Computed values

hybrid DFT (HSE06) predicts that TaW5As6 (tantalum tungsten arsenide) [Amm2] (remark: doubtful: it includes the strain energy of another functional's geometry) has an energy of mixing from WAs and TaAs in the Cmcm structure of 11.54 meV/atom.